DFT results

At the vdW-DF-C09 level, Ca2InIrPd (Pmmn, no. 59) (2 + 2 superlattice) shows a density of electronic states g(E) within roughly 0.4 eV on either side of the Fermi level of 0.474 states/eV per atom.

At the hybrid DFT (HSE06) level, Pt4CoNi (P4/nmm) shows a density of electronic states g(E) within roughly 0.4 eV on either side of the Fermi level of 0.369 states/eV per atom, a spin polarization ratio near the Fermi energy of -17.44 % and a largest on-site spin moment of 2.364 μ_B.

According to r²SCAN+SOC, AlAuPt (Cmmm, no. 65) (1 + 1 superlattice) has a density of electronic states g(E) within roughly 0.4 eV on either side of the Fermi level of 0.315 states/eV per atom.

According to DFT (LDA), ordered Ba0.5Ca0.5HgGe (P-6m2, no. 187) (2 + 2 superlattice) (remark: doubtful) has a density of electronic states g(E) within roughly 0.4 eV on either side of the Fermi level of 0.225 states/eV per atom.

According to hybrid DFT (HSE06), Cu5Mo2Rh (Amm2, no. 38) has a density of electronic states g(E) within roughly 0.4 eV on either side of the Fermi level of 0.520 states/eV per atom.

According to OFR2, Rh6SbTa (P4/mmm, no. 123) (2 + 2 superlattice) has a density of electronic states g(E) within roughly 0.4 eV on either side of the Fermi level of 0.659 states/eV per atom.

According to BEEF-vdW, RuSiTe4 (P21/c, no. 14) (1 + 1 superlattice) has a density of electronic states g(E) within roughly 0.4 eV on either side of the Fermi level of 0.419 states/eV per atom.

According to DFT-PBEsol, Cr2Nb5V5 (Pmma, no. 51) (2 + 2 superlattice) has a density of electronic states g(E) within roughly 0.4 eV on either side of the Fermi level of 1.199 states/eV per atom.

According to hybrid DFT (HSE06), ordered YSn0.5Ge0.5 (Amm2, no. 38) (1 + 1 superlattice) has a density of electronic states g(E) within roughly 0.4 eV on either side of the Fermi level of 0.414 states/eV per atom.

According to WC, PdPtSi (P4/mmm) (2 + 2 superlattice) has a density of electronic states g(E) within roughly 0.4 eV on either side of the Fermi level of 0.330 states/eV per atom.

At the WC level, AgPdRhZr (Pmmm, no. 47) shows a density of electronic states g(E) within roughly 0.4 eV on either side of the Fermi level of 0.335 states/eV per atom.

At the DFT-PBEsol level, Co4CuMnSn2 (P4/mmm, no. 123) (1 + 1 superlattice) shows a density of electronic states g(E) within roughly 0.4 eV on either side of the Fermi level of 1.016 states/eV per atom, a spin polarization ratio near the Fermi energy of 5.09 %, an arithmetic mean of the Voigt and Reuss shear moduli of 71.47 GPa, a Hill-averaged Young's modulus of 189.9 GPa, an elastic stiffness coefficient c11 of 268.9 GPa and an elastic stiffness coefficient c12 of 102.8 GPa.

At the vdW-DF-cx level, CHf2Zr2 (P4/mmm, no. 123) (1 + 1 superlattice) shows a density of electronic states g(E) within roughly 0.4 eV on either side of the Fermi level of 1.083 states/eV per atom.

According to WC, MoPdPt (Cmmm, no. 65) (1 + 1 superlattice) has a density of electronic states g(E) within roughly 0.4 eV on either side of the Fermi level of 0.768 states/eV per atom.

At the DFT (r2SCAN) level, ordered PdPtSi0.5Ge0.5 (P3m1, no. 156) (2 + 2 superlattice) shows a density of electronic states g(E) within roughly 0.4 eV on either side of the Fermi level of 0.298 states/eV per atom.

According to DFT (r2SCAN), AlInSn3Sr2 (Cm, no. 8) (1 + 1 superlattice) has a density of electronic states g(E) within roughly 0.4 eV on either side of the Fermi level of 0.369 states/eV per atom.

According to PBEsol+SOC, CoFeMoPt (P4/nmm, no. 129) (1 + 1 superlattice) has a density of electronic states g(E) within roughly 0.4 eV on either side of the Fermi level of 0.957 states/eV per atom, a largest on-site spin moment of 2.610 μ_B and a largest single-atom μ_orb (magnitude) of 0.056 μ_B.

According to vdW-DF-cx, Cu2ScSi2Zr (P21/m, no. 11) (1 + 1 superlattice) has a density of electronic states g(E) within roughly 0.4 eV on either side of the Fermi level of 0.468 states/eV per atom.

At the DFT (r2SCAN) level, Ir2TaV (P4/mmm, no. 123) (1 + 1 superlattice) shows a density of electronic states g(E) within roughly 0.4 eV on either side of the Fermi level of 0.801 states/eV per atom.

At the TASK level, Al2Os (Pnma, no. 62) shows a density of electronic states g(E) within roughly 0.4 eV on either side of the Fermi level of 0.276 states/eV per atom.

At the r²SCAN-L level, ordered Zr0.5Ti0.5Te2 (P2/m, no. 10) shows a density of electronic states g(E) within roughly 0.4 eV on either side of the Fermi level of 0.433 states/eV per atom.

According to optB88-vdW, LuCuSi (P63/mmc) has a density of electronic states g(E) within roughly 0.4 eV on either side of the Fermi level of 0.393 states/eV per atom.

According to DFT (LDA), Fe2PtTa (P4/mmm, no. 123) has a density of electronic states g(E) within roughly 0.4 eV on either side of the Fermi level of 0.969 states/eV per atom, a spin polarization ratio near the Fermi energy of -44.43 % and a largest on-site spin moment of 1.473 μ_B.

At the LDA (VWN) level, epsilon-tantalum mononitride (P-62m, no. 189) shows a density of electronic states g(E) within roughly 0.4 eV on either side of the Fermi level of 0.123 states/eV per atom.

At the r²SCAN+SOC level, CHfMgNb (P2/c, no. 13) (2 + 2 superlattice) shows a density of electronic states g(E) within roughly 0.4 eV on either side of the Fermi level of 0.546 states/eV per atom.

At the DFT-PBEsol level, Au4PdSr (P-6m2, no. 187) shows a density of electronic states g(E) within roughly 0.4 eV on either side of the Fermi level of 0.268 states/eV per atom.

At the DFT (r2SCAN) level, MnRh (Pm-3m) shows a density of electronic states g(E) within roughly 0.4 eV on either side of the Fermi level of 0.803 states/eV per atom, a spin polarization ratio near the Fermi energy of 64.14 % and a largest on-site spin moment of 3.778 μ_B. Experimentally, MnRh (tetragonal CuAu (L1_0) type, P4/mmm) has an ordered moment of 2.3 μB (for Mn, 77 K, neutron diffraction).

At the DFT (LDA) level, Al4CuIr (P4/mmm, no. 123) (1 + 1 superlattice) shows a density of electronic states g(E) within roughly 0.4 eV on either side of the Fermi level of 0.406 states/eV per atom.

According to mTASK, BCCo2La (I4mm, no. 107) has a density of electronic states g(E) within roughly 0.4 eV on either side of the Fermi level of 0.326 states/eV per atom.

At the LAK level, AsPRu3 (P3m1, no. 156) (1 + 1 superlattice) shows a density of electronic states g(E) within roughly 0.4 eV on either side of the Fermi level of 0.563 states/eV per atom.

At the optB88-vdW level, AsIrLaRuSi (P4mm, no. 99) (2 + 2 superlattice) shows a density of electronic states g(E) within roughly 0.4 eV on either side of the Fermi level of 0.483 states/eV per atom.

At the r²SCAN+rVV10 level, IrRu2Zr3 (P4/mmm, no. 123) shows a density of electronic states g(E) within roughly 0.4 eV on either side of the Fermi level of 0.587 states/eV per atom.